First-principles data

When La6NiRu2 (No. 12) is calculated with r²SCAN, the formation enthalpy is -0.24 eV atom⁻¹.

When Bi2Ge2MgPt7 (No. 139) is calculated with r²SCAN, the bare plasma frequency ω_pl is 4.56 eV, the r.m.s. Fermi speed is 6.18 ×10⁵ m/s, the λ × ρ_0 is 16.3 ×10⁻¹⁶ Ω m², the lowest free-carrier plasma energy is 3.08 eV, the largest principal plasma frequency is 5.14 eV and the best-axis ρλ is 13.1 ×10⁻¹⁶ Ω m².